## low-density a-InGaZnO4 (ρ = 4.75 g/cm³), O atom (bonded to 1 In, 1 Ga and 1 Zn; 2.27 Å from the defect) at an O vacancy holding one H (charge -1; as H on metal; the missing O was bonded to 1 In, 1 Ga and 2 Zn; nearest metals Zn at 1.7 Å, Ga at 2.0 Å, Zn at 2.3 Å, In at 2.5 Å and Zn at 3.2 Å)
HSE06 on r²SCAN geometries results
remark: such values missed their lab check; a learned potential made the glass; it may ionize in a larger cell; metals trap two of the electrons, and in HSE06 such forms are almost never as stable as charge +1
quadrupole coupling C_Q of ¹⁷O: 5.13 MHz